Computed values

[PET-OMat-S (machine-learned potential)] Fe3Mn in #10: polycrystalline shear modulus in the Voigt-Reuss-Hill approximation = 81.01 GPa, Young's modulus (Voigt–Reuss–Hill average) = 210.0 GPa, νH = 0.296, longitudinal sound speed in the polycrystalline material = 5.819 km s⁻¹, polycrystalline transverse sound velocity = 3.132 km s⁻¹, ΘD (elastic) = 465.5 K
[PET-MAD-S 1.6 (machine-learned potential)] SrMgZnSb2 in #36: polycrystalline shear modulus in the Voigt-Reuss-Hill approximation = 23.65 GPa, Young's modulus (Voigt–Reuss–Hill average) = 59.95 GPa, νH = 0.268, longitudinal sound speed in the polycrystalline material = 3.809 km s⁻¹, polycrystalline transverse sound velocity = 2.146 km s⁻¹, ΘD (elastic) = 236.3 K
[vdW-DF2] zinc-blende Si0.5Ge0.5: polycrystalline shear modulus in the Voigt-Reuss-Hill approximation = 52.81 GPa, elastic constant C44 = 63.66 GPa, polycrystalline transverse sound velocity = 3.892 km s⁻¹, ΘD (elastic) = 442.0 K
[MACE-MPA-0 (machine-learned potential)] CoAu5 in #123: polycrystalline shear modulus in the Voigt-Reuss-Hill approximation = 25.65 GPa, Young's modulus (Voigt–Reuss–Hill average) = 72.51 GPa, elastic constant C11 = 179.0 GPa, elastic constant C12 = 111.0 GPa, elastic constant C13 = 129.6 GPa, elastic constant C33 = 155.4 GPa
[HSE] Ca8Co in Fm-3m: polycrystalline shear modulus in the Voigt-Reuss-Hill approximation = 8.56 GPa, Young's modulus (Voigt–Reuss–Hill average) = 22.13 GPa, elastic constant C11 = 23.99 GPa, elastic constant C12 = 14.63 GPa, elastic constant C44 = 12.82 GPa, νH = 0.292
[MACE-MPA-0 (machine-learned potential)] CsBi2 in #227: polycrystalline shear modulus in the Voigt-Reuss-Hill approximation = 11.79 GPa, Young's modulus (Voigt–Reuss–Hill average) = 31.48 GPa, elastic constant C11 = 49.53 GPa, elastic constant C12 = 22.79 GPa, elastic constant C44 = 10.84 GPa, νH = 0.335
[PET-OMAD-S (machine-learned potential)] ordered Cs0.5K2.5As in #156: polycrystalline shear modulus in the Voigt-Reuss-Hill approximation = 7.10 GPa, Young's modulus (Voigt–Reuss–Hill average) = 18.04 GPa, elastic constant C11 = 23.51 GPa, elastic constant C12 = 9.97 GPa, elastic constant C13 = 5.81 GPa, elastic constant C33 = 27.85 GPa
[SevenNet-0 (machine-learned potential)] Ti3Ru4Sb in #166: polycrystalline shear modulus in the Voigt-Reuss-Hill approximation = 46.21 GPa, Young's modulus (Voigt–Reuss–Hill average) = 129.0 GPa, elastic constant C11 = 283.3 GPa, elastic constant C12 = 189.9 GPa, elastic constant C13 = 164.4 GPa, elastic constant C33 = 255.0 GPa
[PET-MAD-S 1.6 (machine-learned potential)] Nb4Pd3 in #191: polycrystalline shear modulus in the Voigt-Reuss-Hill approximation = 83.00 GPa, Young's modulus (Voigt–Reuss–Hill average) = 217.4 GPa, elastic constant C11 = 329.7 GPa, elastic constant C12 = 162.1 GPa, elastic constant C13 = 110.5 GPa, elastic constant C33 = 300.5 GPa
[MACE-MPA-0 (machine-learned potential)] Ga7P3As4 in #160: polycrystalline shear modulus in the Voigt-Reuss-Hill approximation = 38.79 GPa, Young's modulus (Voigt–Reuss–Hill average) = 98.85 GPa, elastic constant C11 = 130.7 GPa, elastic constant C12 = 47.72 GPa, elastic constant C13 = 40.10 GPa, elastic constant C33 = 139.1 GPa
[DFT-LDA] lead(II) oxide in #129: polycrystalline shear modulus in the Voigt-Reuss-Hill approximation = 19.97 GPa, Young's modulus (Voigt–Reuss–Hill average) = 51.92 GPa, elastic constant C11 = 136.3 GPa, elastic constant C12 = 41.96 GPa, elastic constant C13 = 15.88 GPa, elastic constant C33 = 42.19 GPa
[PET-OMat-S (machine-learned potential)] BaMoBiO6 in #149: polycrystalline shear modulus in the Voigt-Reuss-Hill approximation = 24.83 GPa, Young's modulus (Voigt–Reuss–Hill average) = 66.70 GPa, elastic constant C11 = 142.9 GPa, elastic constant C12 = 93.40 GPa, elastic constant C13 = 41.03 GPa, elastic constant C33 = 71.59 GPa
[PET-MAD-S 1.6 (machine-learned potential)] Ta4Nb7 in P-1: polycrystalline shear modulus in the Voigt-Reuss-Hill approximation = 20.33 GPa, Young's modulus (Voigt–Reuss–Hill average) = 57.58 GPa, νH = 0.416, longitudinal sound speed in the polycrystalline material = 3.524 km s⁻¹, polycrystalline transverse sound velocity = 1.337 km s⁻¹, ΘD (elastic) = 171.6 K
[PET-OMat-S (machine-learned potential)] CoNi2Cu2Al5 in #99: polycrystalline shear modulus in the Voigt-Reuss-Hill approximation = 55.99 GPa, Young's modulus (Voigt–Reuss–Hill average) = 148.5 GPa, elastic constant C11 = 172.7 GPa, elastic constant C12 = 128.9 GPa, elastic constant C13 = 127.0 GPa, elastic constant C33 = 169.1 GPa
[SevenNet-l3i5 (machine-learned potential)] Mg6AgGa2 in #189, using the Mg6CuGa2 cell parameters: polycrystalline shear modulus in the Voigt-Reuss-Hill approximation = 14.08 GPa, Young's modulus (Voigt–Reuss–Hill average) = 38.82 GPa, elastic constant C11 = 82.73 GPa, elastic constant C12 = 47.48 GPa, elastic constant C13 = 47.15 GPa, elastic constant C33 = 51.89 GPa
[rVV10] Zr2SnS2Se4 in P3m1: polycrystalline shear modulus in the Voigt-Reuss-Hill approximation = 20.15 GPa, Young's modulus (Voigt–Reuss–Hill average) = 50.86 GPa, elastic constant C11 = 110.3 GPa, elastic constant C12 = 26.48 GPa, elastic constant C13 = 12.51 GPa
[EAM (force field)] Cu3Ag in #25: polycrystalline shear modulus in the Voigt-Reuss-Hill approximation = 20.71 GPa, Young's modulus (Voigt–Reuss–Hill average) = 58.58 GPa, νH = 0.414, longitudinal sound speed in the polycrystalline material = 3.941 km s⁻¹, polycrystalline transverse sound velocity = 1.506 km s⁻¹, ΘD (elastic) = 213.2 K
[MACE-MPA-0 (machine-learned potential)] Pd9Ni2Te in #123: polycrystalline shear modulus in the Voigt-Reuss-Hill approximation = 43.07 GPa, Young's modulus (Voigt–Reuss–Hill average) = 117.6 GPa, elastic constant C11 = 187.5 GPa, elastic constant C12 = 121.0 GPa, elastic constant C13 = 129.2 GPa, elastic constant C33 = 171.8 GPa
[EAM (force field)] Ta3Au in #65, at a pressure of 8 GPa (remark: doubtful: it relaxed to a cell whose proportions differ from the given one's by over 8%): polycrystalline shear modulus in the Voigt-Reuss-Hill approximation = 46.98 GPa, Young's modulus (Voigt–Reuss–Hill average) = 130.6 GPa, νH = 0.390, longitudinal sound speed in the polycrystalline material = 3.840 km s⁻¹, polycrystalline transverse sound velocity = 1.633 km s⁻¹, ΘD (elastic) = 211.9 K
[PET-MAD-S 1.6 (machine-learned potential)] Ag3AuIn8 in #72: polycrystalline shear modulus in the Voigt-Reuss-Hill approximation = 13.35 GPa, Young's modulus (Voigt–Reuss–Hill average) = 37.07 GPa, max. Γ phonon freq. (computed cell) = 163.1 1/cm, relative energy E_rel (reference: P422 ordering) = -1.488 meV/atom, νH = 0.389, longitudinal sound speed in the polycrystalline material = 2.877 km s⁻¹
[MACE-MPA-0 (machine-learned potential)] Sr2Ga2Bi in #65: polycrystalline shear modulus in the Voigt-Reuss-Hill approximation = 16.87 GPa, Young's modulus (Voigt–Reuss–Hill average) = 43.05 GPa, νH = 0.276, longitudinal sound speed in the polycrystalline material = 3.071 km s⁻¹, polycrystalline transverse sound velocity = 1.707 km s⁻¹, ΘD (elastic) = 182.1 K
[PET-MAD-S 1.6 (machine-learned potential)] Sc2SnN in #194: polycrystalline shear modulus in the Voigt-Reuss-Hill approximation = 82.32 GPa, Young's modulus (Voigt–Reuss–Hill average) = 196.9 GPa, elastic constant C11 = 212.6 GPa, elastic constant C12 = 58.08 GPa, elastic constant C13 = 49.02 GPa, elastic constant C33 = 235.4 GPa
[PET-OMat-S (machine-learned potential)] CoNi2InSb in #156: polycrystalline shear modulus in the Voigt-Reuss-Hill approximation = 49.02 GPa, Young's modulus (Voigt–Reuss–Hill average) = 130.1 GPa, elastic constant C11 = 203.0 GPa, elastic constant C12 = 129.8 GPa, elastic constant C13 = 65.51 GPa, elastic constant C33 = 208.0 GPa
[PET-MAD-S 1.6 (machine-learned potential)] rubidium hydrogen selenide in #11: polycrystalline shear modulus in the Voigt-Reuss-Hill approximation = 5.88 GPa, Young's modulus (Voigt–Reuss–Hill average) = 15.19 GPa, νH = 0.292, longitudinal sound speed in the polycrystalline material = 2.523 km s⁻¹, polycrystalline transverse sound velocity = 1.367 km s⁻¹, ΘD (elastic) = 147.6 K